DFT (PBEsol) gives PtPdSe4 (P2/m) a Se–neighbour distance averaged over the 3 closest atoms of 2.516 Å.